Formula	System	Theory	Remark	Result
atomic Ni adsorbed on Ni-terminated δ-Ni2Si(100) (axes b < a < c) precovered with 1.9 PF3 per nm²	supercell area of 1.05 nm²	rev-vdW-DF2	-	nearest-neighbour Ni_ads–Si_surf distance 2.31 Å; shortest nickel-nickel bond from adsorbate to surface 2.35 Å
Ni(CH3N(CH3)CH2CHN(CH3)CH3)Cl2 adsorbed on Ni/Si-terminated NiSi(010) (axes b < a < c)	-	rev-vdW-DF2	some starts fell apart, so it may be short-lived	nearest-neighbour Ni_ads–Si_surf distance 2.33 Å; shortest nickel-nickel bond from adsorbate to surface 2.38 Å; nearest-neighbour C_ads–Si_surf distance 1.96 Å; nearest-neighbour N_ads–Si_surf distance 2.08 Å; nearest-neighbour Cl_ads–Si_surf distance 2.23 Å; intra-adsorbate Ni–N bond length 2.21 Å